We ran HSE on calcium incorporated on the silicon sublattice (Ca<sub>Si</sub>) in 4H-carborundum (4H polytype, charge 0, spin 1, on the quasi-cubic site of Si, about Cs symmetry, nucleus: C with 3 Si at 1.81 to 1.82 Å and 1 Ca at 2.23 Å, 3.72 Å from the atom with the most spin) and found that its smallest-magnitude principal component of the carbon-13 HFC tensor is -0.48 MHz, its ¹³C hyperfine tensor eigenvalue with the second-largest absolute value is -0.67 MHz, its ¹³C hyperfine tensor eigenvalue with the largest absolute value is 22.9 MHz and its core spin-polarisation contribution to the ¹³C Fermi contact term is -8.98 MHz.